First-principles data

MS0 predicts that the (110) surface of Ba2SrMg in P4/mmm (18.3 Å film) (remark: doubtful: the differences between the cells may be largely numerical noise or rounding) has a vacuum work function of 2.5 eV.
r2SCAN gives a (110) slab of Rb2TcCl2I4 in C2/m (6.1 Å film) a vacuum work function of 5.4 eV.
PBEsol predicts that a (11-20) slab of PtPd in P-6m2 (12.2 Å film) has a vacuum work function of 5.2 eV.
HSE06 predicts that the (001) surface of LuSn2 in Cmcm (6.4 Å film) has a vacuum work function of 4.0 eV.
HSE06 predicts that a (11-20) slab of Ag6Cu in R-3m (7.1 Å film) has a vacuum work function of 4.0 eV.
r2SCAN predicts that the (010) surface of FeNiB2 in P21/m (4.5 Å film) (remark: doubtful) has a vacuum work function of 5.1 eV.
PBEsol predicts that a (101) film of LaPdBi2 (about 8 Å thick (on the ordered crystal's own axes)) has a vacuum work function of 4.1 eV.
rVV10 predicts that a 2D form of Hf2VS4Te2 in C2/m (1 layer) has a vacuum work function of 5.5 eV.
WC gives the (110) surface of BaAu2Si in I41/amd (9.4 Å film) a vacuum work function of 3.1 eV.
LDA gives a (100) slab of IrCu in C2/m (10.7 Å film) a vacuum work function of 5.6 eV.
r2SCAN gives a (110) slab of CoCu3Al4 in P4/mmm (8.2 Å film) a vacuum work function of 4.7 eV.
r2SCAN predicts that a (10-10) slab of Co2AlSi2 in P-3m1 (6.7 Å film) has a vacuum work function of 4.8 eV.
PBEsol gives a (110) slab of MnRhNiAl in F-43m (8.3 Å film) a vacuum work function of 4.8 eV.
r2SCAN predicts that a (100) slab of Mg6RhAg in I4/mmm (9.1 Å film) has a vacuum work function of 3.9 eV.
PBEsol predicts that a (100) slab of Ca2Pt2Pd2P3 in I-4m2 (8.2 Å film) has a vacuum work function of 4.3 eV.
rev-vdW-DF2 predicts that a (0001) slab of Au2Ga2Sn in P6_3/mmc (19.1 Å film) has a vacuum work function of 4.4 eV.
PBEsol gives a (001) slab of Ta3GeSi5 in C2 (13.2 Å film) a vacuum work function of 4.3 eV.
LDA gives the (001) surface of Ca3Ni4In4 in I-43m (7.7 Å film) a vacuum work function of 4.3 eV.
HSE06 gives a (110) slab of Nb3Cr in Fm-3m (4.5 Å film) a vacuum work function of 4.3 eV.
HSE06 predicts that a (0001) thin film of Pt2In3 (about 11 Å thick, with Zn for the outermost In) (remark: doubtful) has a vacuum work function of 4.6 eV.
r2SCAN+D3(BJ)-ATM gives a (110) slab of Mg4Ag5Sn in P4/mmm (7.2 Å film) a vacuum work function of 4.1 eV.
r2SCAN predicts that the (110) surface of RuSbP in Pmn21 (10.6 Å film) has a vacuum work function of 4.7 eV.
vdW-DF2 gives the (010) surface of Sc3Cu in Immm (7.1 Å film) a vacuum work function of 3.7 eV.
PBEsol predicts that a (100) thin film of MnPd2Ga (about 8 Å thick ({110} on the underlying tetragonal axes)) has a vacuum work function of 4.5 eV.
HSE06 gives a (101) slab of MoSi2-type Au2Al (6.2 Å film) a vacuum work function of 4.5 eV.
OFR2 predicts that a (010) thin film of Ni2GaP (about 8 Å thick (on the ordered crystal's own axes)) has a vacuum work function of 4.7 eV.
GAM predicts that a (110) slab of Sc2TiZn3 in P4/mmm (9.1 Å film) has a vacuum work function of 3.7 eV.
HSE06 predicts that a (11-20) slab of Ta2AlC in R3m (7.7 Å film) has a vacuum work function of 3.6 eV.
PBEsol gives a (110) slab of La4Ag3Cu in P4/mmm (7.8 Å film) a vacuum work function of 3.0 eV.
r2SCAN predicts that a (110) slab of TiIrCoSi in F-43m (4.2 Å film) (remark: not the ground state) has a vacuum work function of 4.3 eV.
LDA gives a (010) slab of PdGa3Sn in P2_1/m (3.9 Å film) a vacuum work function of 4.4 eV.
HSE06 gives a (110) slab of Mo3Ge2Si4 in I4/mmm (9.1 Å film) a vacuum work function of 4.2 eV.